{"formula": "Hf₂Ni₄ZnGa", "sg": "No. 164", "case": "under uniaxial strain of +1.6% in the [11̄00] direction", "xc": "PET-OMat-S (machine-learned potential)", "energy relative to the unstrained cell [meV/atom]": 1.875, "uniaxial stress, positive in tension [GPa]": 2.556}
{"formula": "FePt6Ag", "sg": "P4/mmm", "xc": "r2SCAN-L", "remark": "doubtful", "density of states within about 0.2 eV of the Fermi level [states/eV per atom]": 0.856}
{"formula": "PdCu₆Al₇", "sg": "No. 10", "xc": "r²SCAN", "density [g/cm³]": 6.134, "mean distance to the nearest neighbour [Å]": 2.553, "lattice constant a [Å]": 6.699, "lattice constant b [Å]": 2.904, "lattice constant c [Å]": 9.520, "β of the conventional cell [°]": 98.52}
{"formula": "BiVCl6", "sg": "R-3", "case": "+1% uniaxial strain along [0001]", "xc": "r²SCAN", "magnetic moment [μB per atom]": 0.25}